Calculated properties

Compound; Symmetry; System; Theory; Remark; Result
gas-phase reaction SiH2Me2 + H2O → SiH2Me(OH) + CH4; -; -; ωB97M-V//PBE0-D3(BJ); "not checked against measurements; the barrier from the reactants' complex may be much higher"; "activation enthalpy at 298 K (one step, from separated reactants) 185.1 kJ/mol; Gibbs energy of activation at 298 K and 1 bar (one step, from separated reactants) 227 kJ/mol; Gibbs energy of activation at 500 K and 1 bar (one step, from separated reactants) 257 kJ/mol; Gibbs energy of activation at 700 K and 1 bar (one step, from separated reactants) 286 kJ/mol"
lead selenide (PbSe); Fm-3m; slip by 1/2[1-10] on the (111) plane; PBEsol on r2SCAN geometries; "not checked against measurements; the crystal is soft or unstable, so it depends on the cell's height"; unstable stacking fault energy (also relaxed sideways) 331 mJ/m²
chd adsorbed on Ir(111) precovered with 11.6 F per nm²; -; 1.03 nm² cell, chd: 1,3-cyclohexadiene; RPBE//rev-vdW-DF2; the same calculation in rev-vdW-DF2 missed its lab check on clean surfaces; "adsorption energy (negative if bound) -0.59 eV; change in adsorption energy from the clean surface (positive if weaker) 0.22 eV"
In-Ga-O in the amorphous phase (In:Ga at. ratio 1:5); -; "Ga atom (neighbours O at 1.83, 1.84, 1.85 and 1.85 Å; nearest metal Ga at 2.85 Å; 4.64 Å from the defect) at an O vacancy (charge +1; the missing O was bonded to 3 Ga; nearest metals Ga at 1.7 Å, Ga at 1.8 Å, Ga at 2.3 Å, Ga at 2.7 Å and Ga at 3.4 Å)"; HSE06 on r2SCAN geometries; "a learned potential made the glass; the structure isn't a minimum in HSE06; this form is never the stable one in HSE06"; "net s spin on the atom (in its PAW sphere) 0.002 electrons; net p spin on the atom (in its PAW sphere) 0.003 electrons; net d spin on the atom (in its PAW sphere) 0.000 electrons"
silicon–hydrogen bond cleavage by the OH⁻ ion in water for silicon modeled as a SiH2(SiH3)-H cluster; -; plus 3 explicit H2O, etchant conc. 1 M, proceeding associatively; LC-ωPBE-D3(BJ)/SMD//B3LYP-D4; this method missed its lab check; "Gibbs energy barrier at 25 °C (largest rise from the reactants or any minimum reached first) 72.2 kJ/mol; log10 of the Eyring rate per bond in s⁻¹ (25 °C, 1 mol/L of etchant) 0.1"
hydroxylated monoclinic ZrO2(-111) facet bearing 4.5 bridging OH groups per square nanometer; -; "reaction C6H6N* + H2O → aniline + OH* at a full inhibitor layer of aniline (bound by aniline + OH* → C6H6N* + H2O; 2.3 per nm²), A = 1.33 nm², P = 10 Pa"; transition-state theory on optB88-vdW//r2SCAN+rVV10; r2SCAN+rVV10 missed its lab check on layers' densities and losses; "Arrhenius activation energy of the reaction from the adsorbed state (250 °C) 0.32 eV; log10 of the rate constant of the reaction from the adsorbed state in s⁻¹ (250 °C) 9.8; log10 of the reverse rate constant in s⁻¹ (250 °C) 8.5; Arrhenius activation energy of desorption of the gaseous product (250 °C) 1.18 eV; log10 of the rate constant of desorption of the gaseous product in s⁻¹ (250 °C) 7.0; log10 of the reaction probability per collision (250 °C) -0.7"
unsupported 8-cation-layer (101) slab cleaved from ferroelectric o-HfO2 (Pca21); -; c as the polar axis, uptake of 1 NH3 per surface in a 36 Å² cell; r2SCAN+rVV10; "not checked against measurements; it may have no barrier to the lower form; only metastable"; "mean bond length of NH2 bound to 1 cation (at the polarization's negative face) 2.03 Å; mean Bader charge of NH2 bound to 1 cation (at the polarization's negative face) -0.57 e; mean bond length of O bound to 3 cations (at the polarization's negative face) 2.09 Å; mean Bader charge of O bound to 3 cations (at the polarization's negative face) -1.30 e; mean bond length of OH bound to 1 cation (at the polarization's negative face) 1.95 Å; mean Bader charge of OH bound to 1 cation (at the polarization's negative face) -0.64 e"
Hf_ad on free-standing ML 2H-MoS2; -; -; DFT-HSE06; "the same atoms are lower as another defect; such sites, shapes and spins missed their lab check"; "distance from the Hf atom to its nearest neighbour, S (charge -1) 2.35 Å; height of the Hf atom above the sheet's outer atomic plane (charge -1) 0.39 Å; Bader charge of the Hf atom (charge -1) 1.67 e"
the aqueous oxidation of the Ga-As bond of Ga(OH)2(H2O)-AsH2 (a cluster model of GaAs) by Br2; -; 3 further explicit waters, etchant at 1 mol/L, multistep oxidation; PBE0-D3(BJ)/SMD//B3LYP-D4; "this method missed its lab check; rough, as its top isn't a saddle; the metal has fewer neighbors than in many solids, so may react far more easily than its film; the metal may hold too few waters; ωB97M-V's barriers on metals are below measured ones"; "Gibbs energy barrier at 25 °C (largest rise from the reactants or any minimum reached first) 14.4 kJ/mol; log10 of the Eyring rate per bond in s⁻¹ (25 °C, 1 mol/L of etchant) 10.3"
CH2NH2* on ScSi(010) (Sc/Si termination, cell with c < a < b); -; -; rev-vdW-DF2; -; "shortest bond from adsorbate C to surface Sc 2.33 Å; shortest bond from adsorbate N to surface Sc 2.29 Å; longest C-H bond length within the adsorbate 1.11 Å; C-N bond length within the adsorbate 1.51 Å; N-H bond length within the adsorbate 1.03 Å"
3C-silicon carbide; -; interstitial N, most stable configuration of each charge state; DFT-HSE06; "the spin is unsure; not checked against measurements"; "lowest principal value of the elastic dipole (positive if it expands the crystal) (charge +1, Fermi level at the valence band top) 5.9 eV; middle principal value of the elastic dipole (positive if it expands the crystal) (charge +1, Fermi level at the valence band top) 14.2 eV; highest principal value of the elastic dipole (positive if it expands the crystal) (charge +1, Fermi level at the valence band top) 24.9 eV"
heavily doped SiGe (F-43m) with 3.7% substitution of Si by P ([P] = 8.7×10²⁰ cm⁻³); -; ordered alloy supercell, periodic charge-neutral doping, pristine r2SCAN lattice constants, SOC not included; DFT-r2SCAN; not checked against measurements; "band velocity relative to the undoped band's (corrected for the array's band folding, at the Fermi surface) 0.96; spectral weight kept by the unfolded band (at the Fermi surface) 94 %; share of the band on P (at the Fermi surface) 6.4 %; share of the band on the replaced atom before doping (at the Fermi surface) 1.7 %"
5-layer stack of BN in Ab Bc Cb Bc Cb stacking; -; stacking written from the bottom layer up, anion sites capitalized; HSE06 on r2SCAN+rVV10 geometries; not checked against measurements; "mean electrostatic potential at layer 2's atoms minus layer 1's (from the bottom) 132.4 mV; mean electrostatic potential at layer 3's atoms minus layer 2's (from the bottom) 4.2 mV; mean electrostatic potential at layer 4's atoms minus layer 3's (from the bottom) -0.9 mV; mean electrostatic potential at layer 5's atoms minus layer 4's (from the bottom) -21.8 mV"
Ru; P63/mmc; Ir on Ru's site at the I1 stacking fault on (0001); DFT-r2SCAN; this method missed its lab check; change in the fault energy per 1% of sites (estimated for a dilute random solution) -2.0 mJ/m²
amorphous In-Zn oxide (In:Zn = 1:5); -; "O atom (bonded to 1 In and 3 Zn; 3.57 Å from the defect) at an O vacancy (charge 0; the missing O was bonded to 4 Zn; nearest metals Zn at 1.4 Å, Zn at 1.7 Å, Zn at 2.1 Å, Zn at 2.5 Å and Zn at 3.6 Å)"; LAK on r2SCAN geometries; "such values missed their lab check; a learned potential made the glass"; quadrupole coupling C_Q of ¹⁷O 2.54 MHz
layered hexagonal AlN (layers constrained to be planar) with 25% of all cations replaced by B, exclusively in alternate basal planes; -; relaxed lattice, Al36B12N48 simulation cell; r2SCAN+rVV10; not checked against measurements; energy relative to the wurtzite phase 323.6 meV per formula unit
the gas-phase dissociative electron attachment e⁻ + RhMeF2 → RhF2⁻ + CH3; -; -; r2SCAN-D4//ωB97X-D3(BJ); not checked against measurements; thermochemical threshold energy at 0 K -0.47 eV
the gas-phase reaction WF6 + cyclo[NHSiH2NHSiH2] → W(cyclo[NSiH2NHSiH2])F5 + HF; -; "second reactant: a molecular model of a silazane ring of two Si; surface modeled: silicon nitride"; r2SCAN-D4//ωB97X-D3(BJ); "not checked against measurements; a structure keeps a stray imaginary mode"; activation enthalpy at 298 K (from separated reactants, singlet path) 76.3 kJ/mol
silicon (Si); -; interstitial Fe, overall spin moment 3 μB when the defect charge is +1, 2 μB when it is 0; DD-r2SCAN; "this level is far from its measurements; such values missed their lab check"; "vertical emission energy if radiative (electron capture at charge +1) 0.54 eV; vertical photoionization energy (electron release from charge 0) 0.73 eV; vertical emission energy if radiative (hole capture at charge 0) 0.41 eV; vertical photoionization energy (hole release from charge +1) 0.61 eV"
isolated system of one neutral neon atom and one neutral technetium atom; -; lowest unrestricted SCF solution located; scalar-relativistic r2SCAN; -; "net number of unpaired spins (0.2 Å apart) 3; net number of unpaired spins (0.25 Å apart) 3; net number of unpaired spins (0.3 Å apart) 3; net number of unpaired spins (0.35 Å apart) 3; net number of unpaired spins (0.4 Å apart) 3; net number of unpaired spins (0.45 Å apart) 3"
elementary step SiHF* → SiH* + F* on the Ru/Si-terminated (110) surface of RuSi in the CsCl structure type; -; -; harmonic transition-state theory on r2SCAN+rVV10//rev-vdW-DF2; "the same calculation in rev-vdW-DF2 missed its lab check on barriers; the saddle has no imaginary mode on a rigid slab"; "log10 of the forward rate constant in s⁻¹ (200 °C) 4.1; log10 of the forward rate constant in s⁻¹ (300 °C) 5.6; log10 of the forward rate constant in s⁻¹ (400 °C) 6.6; log10 of the backward rate constant in s⁻¹ (300 °C, per site at unit coverages) 12.3"
isolated system of one neutral palladium atom and one neutral tellurium atom; -; lowest electronic state found, head-on collision, vs. center-of-mass energy; scalar-relativistic PBE0; not checked against measurements; "distance of closest approach (at 1 eV) 1.921 Å; distance of closest approach (at 3 eV) 1.843 Å; distance of closest approach (at 10 eV) 1.682 Å; distance of closest approach (at 30 eV) 1.479 Å; distance of closest approach (at 100 eV) 1.222 Å; distance of closest approach (at 300 eV) 0.975 Å"
dehydrated amorphous SiO2 with strained, exposed Si sites and 1.4 free OH/nm²; -; "surface Si atom (bonded to 3 O, and to N of the adsorbate; 0.9 Å below the adsorbate-free surface's top heavy atom) beside reacted Zr(NEtMe)4 (split into C9H24N3Zr (on O and Si) and C3H8N (on Si)), adsorption density 0.69 nm⁻²"; PBEsol ΔSCF on r2SCAN+rVV10 geometries; "its lab check passed, but had no case like this; one small patch, and a learned potential made the glass; the surface is metastable, as it has a lower form; other products may be lower"; "core-level Si 2p3/2 binding energy (from the vacuum level of the adsorbate-free surface, calibrated to one measured line) 106.90 eV; core-level Si 2p3/2 binding-energy shift (relative to the substrate's own line) -1.67 eV"
an O vacancy with added N near the interface of amorphous Al2O3 on amorphous In3GaZn2O8; -; 0.4 Å into the amorphous Al2O3 from interface 1; DFT-HSE06; "one site in one model; this method missed its lab check"; isotropic N-14 hyperfine coupling of the atom with the most spin (charge state 0) 19.7 MHz
reaction WO2Cl2(g) → WOCl2(g) + O(g); -; -; ωB97M-V//ωB97X-D3(BJ); "not checked against measurements; a ground state's spin is unsure"; bond dissociation energy at 0 K 6.85 eV
alpha-arsenic triselenide; -; C dopant on a Se site, Wyckoff position 4e, coordinated by 2 As at 2.41 Å on average; DFT-HSE06; -; "distance from the C atom to its nearest neighbour, Se (charge 0) 1.95 Å; displacement of the C atom from the lattice site (charge 0) 2.00 Å; distance from the C atom to its nearest neighbour, As (charge -2) 1.88 Å; displacement of the C atom from the lattice site (charge -2) 1.20 Å"
ferroelectric lithium tantalate; -; Cu dopant on a Li site; r2SCAN with HSE06 band edges; "the carriers may be the host's own; a charge may not be stable; a further charge may be stable; this method missed its lab check"; highest stable charge 4 e
the gas-phase dissociation Ti(OMe) → Ti + OCH3; -; -; CCSD(T)//ωB97X-D3(BJ); "not checked against measurements; a ground state's spin is unsure"; bond dissociation energy at 0 K 3.89 eV
the gas-phase reaction SeHBr → SeH + Br; -; -; a collision-limit estimate on CCSD(T)//PBE0-D3(BJ); not checked against measurements; "log10 of an upper bound on the high-pressure rate constant in s⁻¹ (200 °C) -6.9; log10 of an upper bound on the high-pressure rate constant in s⁻¹ (300 °C) -3.1; log10 of an upper bound on the high-pressure rate constant in s⁻¹ (400 °C) -0.4"
4H-SiC (space group P6₃mc) in which In replaces 2.78% of the C atoms (1.3×10²¹ cm⁻³); -; ordered array of neutral impurities on hexagonal (h) sites, 4 nearest-neighbor Si, pure host's r2SCAN lattice, local symmetry 3m, spin-orbit coupling neglected; HSE06 on r2SCAN geometries; not checked against measurements; theoretical band gap of the undoped host 3.137 eV
the reaction CHCC* → CH* + C2* on Mo/Si-terminated tetragonal MoSi2(110); -; -; rev-vdW-DF2; not checked against measurements; reaction energy (each species adsorbed separately) -0.93 eV
wurtzite AlN with 12.5% Be and 12.5% Hf on the cation sublattice; -; fully relaxed Al36Be6Hf6N48 supercell, one special quasi-random structure; r2SCAN+rVV10; not checked against measurements; "lattice constant a 3.153 Å; lattice constant c 4.909 Å"